Computed values

Within rev-vdW-DF2, an atomically thin sheet of triclinic ZrS$_{2}$Br$_{2}$ (P$\bar{1}$) (1 layer) is found to have a mean electron effective mass of 2.65 m_e.

Within r2SCAN, MgCu2SiSe4 (I-42m) is found to have a mean electron effective mass of 0.16 m_e.

An atomically thin sheet of CdCl2-type NiO$_{2}$ (2 layers) was studied in TASK, where its mean electron effective mass equals 1.00 m_e.

Within PBEsol+D3(BJ), Ba4Si3GeN8 (P-4) is found to have a mean electron effective mass of 0.97 m_e.

Within r²SCAN+rVV10, monoclinic NaCoNi$_{2}$O$_{6}$ (C2/m) is found to have a mean electron effective mass of 3.00 m_e.

SnGe2Se2Te (Cmc21) was studied in r2SCAN, where its mean electron effective mass equals 0.30 m_e.

Within r²SCAN+D4, tetragonal Mg$_{2}$CdZn$_{2}$Se$_{5}$ (I$\bar{4}$m2) is found to have a mean electron effective mass of 0.16 m_e.

An atomically thin sheet of rhombohedral Sb$_{2}$S$_{2}$Te (R3m) (1 layer) was studied in HSE06+D3(BJ), where its mean electron effective mass equals 0.17 m_e.